Calculated properties

hybrid DFT (HSE06) run on Mg1 O4 Te1(001) surface (P2/c, No. 13), O termination above O and MgTe, from the bulk band edges finished: electron affinity = 5.25 eV
r2SCAN+rVV10 run on Te2SeO7 (Pmn21), (100) surface, ending in O (out of TeO) over Te (out of TeO), O, SeO3, O, TeO, TeO and O finished: empty surface states below conduction bottom = 0.30 eV, tensile surface stress averaged over directions = 0.3 N/m
hybrid DFT (HSE06) run on ordered Hf0.5Zr0.5O2 (Pc, No. 7), interstitial hydrogen next to the hafnium vacancy, an ordered alloy (remark: the host may rearrange around v_Hf–H_i(0)) finished: net spin moment (charge 0) = 1 μB
r2SCAN+U run on Ni0.625Mg0.375O (Fm-3m, No. 225), substitutionally disordered alloy finished: mixing energy = -7.3 meV/atom, interaction parameter = -0.062 eV per shared site, density = 5.58 g/cm³, volume above Vegard's law = -0.1 %